Computed values

According to r2SCAN+rVV10, an IrSi(101)/AlInN₂(010) [wurtzite (10-10)] stack has a minimum interfacial distance of 1.81 Å and an interfacial dipole shift of 1.47 eV.